Mg₂N₂Zn (space group C2/m, #12)
functional: rev-vdW-DF2
electron effective mass: 0.18 mₑ